Simulation summary

DFT-LDA predicts that substitutional Al in gray antimony (Sb) (1 of 32 replaced) has a D(E) averaged from about 0.4 eV below to about 0.4 eV above E_F of 0.259 states/eV per atom.

r2SCAN0 gives a neutral Mn monovacancy in HMnNiO3 in Cmc21 (periodic cell with 24 atoms) a computed widest DOS gap near the Fermi level E_F of 2.600 eV, a computed energy of the lowest unoccupied state relative to the highest occupied state of 2.600 eV, a net spin magnetic moment per cell of 3 μB and a max. atomic spin moment m_s of 3.093 μB.